Simulation summary

## FeMoVTa in F-43m, #216
r²SCAN results
nearest-neighbour Ta–Fe distance: 2.67 Å
nearest-neighbour Ta–Mo distance: 2.67 Å
nearest-neighbour V–Mo distance: 2.67 Å

## Au2Mg2Y in P21/m, #11
r²SCAN results
nearest-neighbour Mg–Au distance: 2.67 Å
nearest-neighbour Y–Au distance: 2.99 Å

## Pt4IrRh4 in I4/mmm, #139
r²SCAN results
shortest Rh–Rh distance: 2.68 Å
nearest-neighbour Ir–Pt distance: 2.73 Å

## Zr2TiSn in P4/mmm
r²SCAN results
nearest-neighbour Zr–Sn distance: 3.08 Å
nearest-neighbour Zr–Ti distance: 3.08 Å

## Fe6Mo2P3 in Pmmn, #59
r²SCAN results
nearest-neighbour Fe–P distance: 2.17 Å
nearest-neighbour Mo–P distance: 2.44 Å

## FeNaO3 in R-3, #148
r2SCAN+U results
nearest-neighbour Fe–O distance: 1.85 Å
nearest-neighbour Na–O distance: 2.25 Å

## PuPm3Cs3S8 in R-3m, #166
r2SCAN+rVV10 results
nearest-neighbour Pu–S distance: 2.72 Å
nearest-neighbour Pm–S distance: 2.82 Å
nearest-neighbour Cs–S distance: 3.49 Å

## CrZrAs in P-62m, #189
r²SCAN results
nearest-neighbour Cr–As distance: 2.53 Å
nearest-neighbour Zr–As distance: 2.79 Å